Mo2N (I41/amd, #141), substrate-free layer, 0.85 nm thick, parallel to the (100) plane, 4-layer slab / RPBE on rescaled r²SCAN geometries / DOS at E_F 0.562 states/(eV atom)
TaSi2 (P6222, #180), substrate-free layer, 1.13 nm thick, parallel to the (10-11) plane, 29-layer slab, Si-terminated on both sides, outermost Si–Si interlayer spacing 0.67 Å before relaxation / RPBE on rescaled r²SCAN geometries / DOS at E_F 0.479 states/(eV atom)
Al3Ir (P63/mmc), free-standing 0.77 nm thick (0001) film, 6 atomic layers, both faces Al-terminated and cut 1.32 Å above the next Al/Ir layer / PBEsol + non-self-consistent spin-orbit coupling on rescaled r²SCAN geometries (remark: run without spin, though it may be magnetic) / DOS at E_F 0.851 states/(eV atom)
Au (Fm-3m, #225), substrate-free layer, 1.19 nm thick, parallel to the (111) plane, 5 atomic layers thick, top surface covered by an ordered nitrogen overlayer at 6.8 atoms nm⁻² / PBEsol + non-self-consistent spin-orbit coupling on rescaled r²SCAN geometries / N(E_F) per atom of the conductor 0.339 states/(eV atom)
amorphous V3Si (a-V3Si), melt-and-quench model, FM starting guess for the moments / r²SCAN on PBEsol geometries (remark: this functional tends to overestimate metals' moments; a learned potential made the glass) / density of states at the Fermi energy N(E_F) 0.79 states/(eV atom) / energy above the Pm-3n crystal 0.253 eV/atom
amorphous Ti36Al54N10 (a-Ti36Al54N10), quenched from the melt / DFT (PBEsol) (remark: a learned potential made the glass) / density of states at the Fermi energy N(E_F) 0.63 states/(eV atom)
ZrN (Fm-3m), randomly placed Mo atoms on Zr sites, 12.0 per 100 lattice sites, or 24% of the Zr sites / LDA on PBEsol geometries / DOS at E_F 0.27 states/(eV atom)
Mo (Im-3m, #229), random substitution of molybdenum by chlorine, 6.0 defects per 100 lattice sites / r²SCAN on PBEsol geometries / DOS at E_F 0.58 states/(eV atom)
Mo3Si (Pm-3n, #223), freestanding [111]-oriented nanowire, 0.59 nm in diameter,, 16-atom Mo12Si4 repeat unit / PBEsol on rescaled r²SCAN geometries (remark: functionals differ widely on its moments) / electronic DOS per atom at the Fermi energy (smearing applied, Fermi energy in the bandgap) 0.400 states/(eV atom)
PtSi (Pnma, #62), freestanding [100]-oriented nanowire, 0.98 nm in diameter,, 28-atom Pt14Si14 repeat unit / RPBE on rescaled r²SCAN geometries (remark: partly reconstructed from the ideal cut) / DOS at E_F 0.265 states/(eV atom)
NiSi (Pnma, #62), random substitution of nickel by tungsten, c = 6.2/100 per lattice site, or 12% relative to Ni sites only / r²SCAN on PBEsol geometries (remark: a cell changed shape, which a film might not allow) / DOS at E_F 0.31 states/(eV atom)
Rh (Fm-3m, #225), substrate-free layer, 3.08 nm thick, parallel to the (111) plane, 14 atomic layers thick, top surface covered by an ordered oxygen overlayer at 8 atoms nm⁻² / RPBE on rescaled r²SCAN geometries / N(E_F) per atom of the conductor 1.44 states/(eV atom)